Relaxed structures from a DFT study of the etch step (*Si)2(*SiF)SiF → the surface without it + SiF2(g) (SiF2 leaving, with its neighbour's F; biaxially strained by +2%) on Si(100)-(2×1), with one F on each dimer atom

They can include metastable forms, forms that only their symmetry keeps from distorting, and reference structures, such as a clean host or a free molecule. Many lattices were held, and may come from another functional. Learned potentials proposed many of the starting structures, and made any amorphous part.

A slab (8 F, 16 H and 56 Si atoms), relaxed in r2SCAN+rVV10 with the first 32 atoms held:
80
Lattice="11.089 0 0 0 11.089 0 0 0 25" pbc="T T F"
H 0.822 0.822 6.004
H 6.364 0.82 6
H 1.951 1.951 6.004
H 7.497 1.952 6
H 3.594 3.594 6.004
H 9.137 3.592 6
H 4.723 4.723 6.004
H 10.269 4.724 6
H 0.82 6.364 6
H 6.366 6.366 6.004
H 1.952 7.497 6
H 7.495 7.495 6.004
H 3.592 9.137 6
H 9.138 9.138 6.004
H 4.724 10.269 6
H 10.267 10.267 6.004
Si 0 0 6.927
Si 5.545 0 6.927
Si 2.772 2.772 6.927
Si 8.317 2.772 6.927
Si 0 5.545 6.927
Si 5.545 5.545 6.927
Si 2.772 8.317 6.927
Si 8.317 8.317 6.927
Si 4.158 1.386 8.286
Si 9.703 1.386 8.286
Si 1.386 4.158 8.286
Si 6.931 4.158 8.286
Si 4.158 6.931 8.286
Si 9.703 6.931 8.286
Si 1.386 9.703 8.286
Si 6.931 9.703 8.286
Si 8.298 0.019 9.614
Si 5.564 2.753 9.622
Si 11.081 2.793 9.619
Si 8.326 5.525 9.617
Si 2.744 5.573 9.619
Si 0.022 8.295 9.618
Si 5.524 8.324 9.619
Si 2.792 11.08 9.618
Si 1.403 1.4 10.905
Si 4.15 4.167 10.874
Si 6.918 6.915 10.903
Si 9.704 9.702 10.874
Si 6.935 1.381 11.022
Si 9.705 4.163 11.001
Si 1.382 6.936 11.039
Si 4.156 9.702 11.001
Si 2.791 2.818 12.228
Si 5.499 5.528 12.226
Si 8.319 8.312 12.178
Si 0.006 11.087 12.179
Si 8.344 2.764 12.369
Si 11.061 5.541 12.391
Si 2.777 8.346 12.391
Si 5.553 11.061 12.373
Si 9.769 1.319 13.627
Si 4.156 1.417 13.643
Si 6.897 4.16 13.639
Si 9.633 6.995 13.646
Si 6.998 9.635 13.63
Si 1.323 9.773 13.647
Si 1.413 4.116 13.659
Si 4.2 6.904 13.659
Si 4.831 3.483 14.506
Si 2.253 0.55 14.793
Si 0.513 2.25 14.81
Si 7.768 6.061 14.791
Si 6.067 7.8 14.812
Si 10.556 8.851 14.82
Si 8.839 10.568 14.797
Si 2.674 5.642 14.952
F 1.542 6.774 15.243
F 2.632 0.199 16.313
F 0.137 2.597 16.331
F 8.123 5.68 16.309
F 5.723 8.171 16.334
F 8.472 10.935 16.316
F 3.068 5.251 16.444
F 10.842 8.566 16.369

A slab (8 F, 16 H and 56 Si atoms), relaxed in r2SCAN+rVV10 with the first 32 atoms held:
80
Lattice="11.089 0 0 0 11.089 0 0 0 25" pbc="T T F"
H 0.822 0.822 6.004
H 6.364 0.82 6
H 1.951 1.951 6.004
H 7.497 1.952 6
H 3.594 3.594 6.004
H 9.137 3.592 6
H 4.723 4.723 6.004
H 10.269 4.724 6
H 0.82 6.364 6
H 6.366 6.366 6.004
H 1.952 7.497 6
H 7.495 7.495 6.004
H 3.592 9.137 6
H 9.138 9.138 6.004
H 4.724 10.269 6
H 10.267 10.267 6.004
Si 0 0 6.927
Si 5.545 0 6.927
Si 2.772 2.772 6.927
Si 8.317 2.772 6.927
Si 0 5.545 6.927
Si 5.545 5.545 6.927
Si 2.772 8.317 6.927
Si 8.317 8.317 6.927
Si 4.158 1.386 8.286
Si 9.703 1.386 8.286
Si 1.386 4.158 8.286
Si 6.931 4.158 8.286
Si 4.158 6.931 8.286
Si 9.703 6.931 8.286
Si 1.386 9.703 8.286
Si 6.931 9.703 8.286
Si 8.296 0.021 9.616
Si 5.566 2.748 9.615
Si 11.081 2.794 9.624
Si 8.334 5.522 9.615
Si 2.748 5.571 9.617
Si 0.016 8.301 9.615
Si 5.523 8.328 9.627
Si 2.795 11.072 9.621
Si 1.403 1.394 10.897
Si 4.156 4.157 10.862
Si 6.926 6.913 10.892
Si 9.701 9.707 10.876
Si 6.931 1.382 11.025
Si 9.703 4.158 11.017
Si 1.381 6.944 11.026
Si 4.158 9.702 11.028
Si 0.006 0 12.179
Si 2.788 2.818 12.214
Si 5.512 5.515 12.203
Si 8.31 8.319 12.177
Si 5.538 0.003 12.401
Si 8.324 2.77 12.387
Si 11.07 5.566 12.388
Si 2.757 8.332 12.407
Si 9.771 1.328 13.626
Si 1.403 4.11 13.604
Si 4.213 6.877 13.601
Si 9.628 7.004 13.643
Si 6.983 9.636 13.638
Si 4.16 1.494 13.676
Si 6.856 4.156 13.663
Si 1.333 9.796 13.659
Si 4.837 3.518 14.737
Si 2.261 0.584 14.802
Si 0.524 2.279 14.802
Si 7.768 6.05 14.785
Si 6.047 7.763 14.781
Si 10.567 8.856 14.813
Si 8.838 10.569 14.802
F 2.873 8.496 15.984
F 2.595 0.271 16.34
F 0.122 2.626 16.317
F 8.125 5.701 16.313
F 5.683 8.123 16.326
F 10.919 8.486 16.339
F 8.458 10.947 16.317
Si 3.287 7.93 17.455
F 3.714 9.293 18.165

A slab (8 F, 16 H and 56 Si atoms), relaxed in r2SCAN+rVV10 with the first 32 atoms held:
80
Lattice="11.089 0 0 0 11.089 0 0 0 25" pbc="T T F"
H 0.822 0.822 6.004
H 6.364 0.82 6
H 1.951 1.951 6.004
H 7.497 1.952 6
H 3.594 3.594 6.004
H 9.137 3.592 6
H 4.723 4.723 6.004
H 10.269 4.724 6
H 0.82 6.364 6
H 6.366 6.366 6.004
H 1.952 7.497 6
H 7.495 7.495 6.004
H 3.592 9.137 6
H 9.138 9.138 6.004
H 4.724 10.269 6
H 10.267 10.267 6.004
Si 0 0 6.927
Si 5.545 0 6.927
Si 2.772 2.772 6.927
Si 8.317 2.772 6.927
Si 0 5.545 6.927
Si 5.545 5.545 6.927
Si 2.772 8.317 6.927
Si 8.317 8.317 6.927
Si 4.158 1.386 8.286
Si 9.703 1.386 8.286
Si 1.386 4.158 8.286
Si 6.931 4.158 8.286
Si 4.158 6.931 8.286
Si 9.703 6.931 8.286
Si 1.386 9.703 8.286
Si 6.931 9.703 8.286
Si 8.296 0.021 9.616
Si 5.566 2.748 9.615
Si 11.081 2.794 9.624
Si 8.334 5.522 9.615
Si 2.748 5.571 9.616
Si 0.017 8.3 9.615
Si 5.523 8.328 9.626
Si 2.794 11.072 9.621
Si 1.403 1.395 10.898
Si 4.157 4.157 10.862
Si 6.928 6.914 10.892
Si 9.702 9.707 10.875
Si 6.931 1.381 11.025
Si 9.703 4.158 11.017
Si 1.381 6.944 11.025
Si 4.159 9.703 11.027
Si 0.005 0.001 12.178
Si 2.79 2.819 12.214
Si 5.512 5.517 12.202
Si 8.311 8.319 12.177
Si 5.539 0.003 12.401
Si 8.323 2.769 12.386
Si 11.071 5.566 12.388
Si 2.757 8.333 12.406
Si 9.769 1.326 13.626
Si 1.403 4.111 13.604
Si 4.211 6.877 13.601
Si 9.629 7.003 13.643
Si 6.984 9.635 13.638
Si 4.16 1.493 13.678
Si 6.854 4.155 13.659
Si 1.332 9.797 13.656
Si 4.836 3.519 14.735
Si 2.259 0.586 14.8
Si 0.521 2.28 14.8
Si 7.769 6.047 14.782
Si 6.05 7.76 14.778
Si 10.569 8.855 14.813
Si 8.839 10.567 14.804
F 2.892 8.52 15.958
F 2.588 0.277 16.34
F 0.123 2.626 16.316
F 8.121 5.698 16.312
F 5.69 8.116 16.326
F 10.925 8.487 16.338
F 8.463 10.943 16.321
Si 3.303 7.944 17.426
F 3.754 9.301 18.133

A slab (6 F, 16 H and 55 Si atoms), relaxed in r2SCAN+rVV10 with the first 32 atoms held:
77
Lattice="11.089 0 0 0 11.089 0 0 0 25" pbc="T T F"
H 0.822 0.822 6.004
H 6.364 0.82 6
H 1.951 1.951 6.004
H 7.497 1.952 6
H 3.594 3.594 6.004
H 9.137 3.592 6
H 4.723 4.723 6.004
H 10.269 4.724 6
H 0.82 6.364 6
H 6.366 6.366 6.004
H 1.952 7.497 6
H 7.495 7.495 6.004
H 3.592 9.137 6
H 9.138 9.138 6.004
H 4.724 10.269 6
H 10.267 10.267 6.004
Si 0 0 6.927
Si 5.545 0 6.927
Si 2.772 2.772 6.927
Si 8.317 2.772 6.927
Si 0 5.545 6.927
Si 5.545 5.545 6.927
Si 2.772 8.317 6.927
Si 8.317 8.317 6.927
Si 4.158 1.386 8.286
Si 9.703 1.386 8.286
Si 1.386 4.158 8.286
Si 6.931 4.158 8.286
Si 4.158 6.931 8.286
Si 9.703 6.931 8.286
Si 1.386 9.703 8.286
Si 6.931 9.703 8.286
Si 8.297 0.02 9.615
Si 5.567 2.75 9.617
Si 11.079 2.794 9.624
Si 8.334 5.521 9.618
Si 2.748 5.569 9.616
Si 0.018 8.3 9.615
Si 5.523 8.327 9.624
Si 2.795 11.072 9.618
Si 1.404 1.393 10.894
Si 4.157 4.16 10.866
Si 6.924 6.913 10.892
Si 9.701 9.705 10.875
Si 6.934 1.382 11.025
Si 9.703 4.156 11.021
Si 1.379 6.938 11.025
Si 4.16 9.703 11.022
Si 0.001 0.006 12.177
Si 2.791 2.813 12.211
Si 5.504 5.528 12.211
Si 8.312 8.315 12.174
Si 8.32 2.772 12.394
Si 11.075 5.558 12.396
Si 2.758 8.332 12.396
Si 5.545 11.086 12.394
Si 9.774 1.331 13.635
Si 1.42 4.106 13.614
Si 4.212 6.899 13.614
Si 9.62 6.992 13.641
Si 6.987 9.63 13.632
Si 1.324 9.785 13.643
Si 4.161 1.479 13.666
Si 6.838 4.156 13.664
Si 4.816 3.502 14.737
Si 2.269 0.562 14.791
Si 0.54 2.269 14.81
Si 7.756 6.047 14.789
Si 6.05 7.777 14.809
Si 10.556 8.848 14.803
Si 8.837 10.567 14.8
F 2.629 0.193 16.313
F 0.15 2.605 16.329
F 8.125 5.688 16.312
F 5.717 8.168 16.329
F 10.916 8.487 16.325
F 8.467 10.932 16.319
